DFT results

Formula	Space group	System	Functional	Remark	Result
MgMnSe₂	#123	1:1 superlattice	DFT-r2SCAN	not the ground state	calculated E_gap 0.33 eV
Mg₂TiVIr₂Zn₂	#31	2:2 superlattice	SG4	-	volume 14.5 A^3/atom
Mn₄Fe	#87	-	SevenNet-l3i5 (machine-learned potential)	doubtful: it relaxed to a cell whose proportions differ from the given one's by over 8%	enthalpy of formation 0.04 eV atom⁻¹
Ti₂Pd₃Pt₃	#166	1:1 superlattice	PET-OMAD-S (machine-learned potential)	-	B0 212 GPa
Cd₂OTe	#122	-	TASK	-	median optical transition energy 5.281 eV
ordered Zr₀.₅Ti₀.₅Ge₂	#38	-	rMS-RPBEl	-	electronic density of states near the Fermi level (within about 0.4 eV) 0.343 states/eV per atom
YLuLa₆O₂	#51	2:2 superlattice	r2SCAN+D3(BJ)-ATM	-	electronic density of states near the Fermi level (within about 0.4 eV) 0.884 states/eV per atom
LiIr₂Si	#225	-	DFT-HSE06	-	Poisson's ratio (Hill) 0.260; longitudinal wave velocity of the polycrystalline aggregate 5.617 km/s; S-wave velocity of the polycrystalline material 3.201 km/s; Debye temperature (elastic) 464.4 K
LaNiGe₂	#63	-	DFT-HSE06	-	volume 19.2 A^3/atom
MnSeTe	-	2D form, bilayer, parallel stacking, Se over Mn	DFT (LDA)	-	electronic density of states near the Fermi level (within about 0.2 eV) 0.651 states/eV per atom; near-EF spin polarization -8.94 %; largest local magnetic moment (spin contribution) 2.877 Bohr magnetons
ordered Ta₀.₅Nb₀.₅S₂	#187	1:1 superlattice	r2SCAN+D3(BJ)	-	volume 19.2 A^3/atom
ordered GaP₀.₅As₀.₂₅Sb₀.₂₅	#82	-	SevenNet-0 (machine-learned potential)	-	volume 23.3 A^3/atom